Simulation summary

We ran optB88-vdW on Sn4PN7 in R3, no. 146 (remark: doubtful: it includes the strain energy of another functional's geometry) and found that its alloy formation enthalpy from the Pa-3 parent compounds SnN2 and SnP2 is 109.7 meV per atom.